First-principles data

| Formula | Symmetry | Theory | Remark | Calculated band gap [eV] | experimental value |
|---|---|---|---|---|---|
| Cu$_2$ErPrO$_2$S$_2$ | #99 | HSE06 hybrid DFT | 4f levels left out | 2.6 | - |
| GdCeH$_2$Cl$_4$ | #187 | HSE06 hybrid DFT | - | 4.2 | - |
| Nb$_3$TiB$_4$ | #25 | r2SCAN meta-GGA | - | 0.0 | - |
| C$_6$H$_{10}$N$_4$O | #2 | HSE06 hybrid DFT | - | 5.1 | - |
| SrBiCuS3 | Pnma | HSE06 hybrid DFT | - | 1.9 | - |
| AgPrBaSe$_2$S | #63 | HSE06 hybrid DFT | 4f levels left out | 2.1 | - |
| SrFe$_2$IrO$_8$ | #2 | HSE06 hybrid DFT | - | 0.9 | - |
| CuCsCl$_3$ | #15 | r2SCAN+U+rVV10 | - | 1.3 | CuCsCl3 (hexagonal, P6122): optical gap = 2.2 eV (film, 298 K, direct, UV-Vis Tauc plot) |
| monoclinic MnTa6C3S6 | #12 | HSE06 hybrid DFT | - | 0.0 | - |
| Zr$_2$SrSe$_4$ | #63 | HSE06 hybrid DFT | - | 0.0 | - |
| C$_{10}$H$_6$F$_4$I$_2$N$_2$S | #2 | HSE06 hybrid DFT | - | 3.2 | - |
| K$_2$ZnCr$_2$O$_8$·2H$_2$O | #15 | HSE06 hybrid DFT | - | 4.2 | - |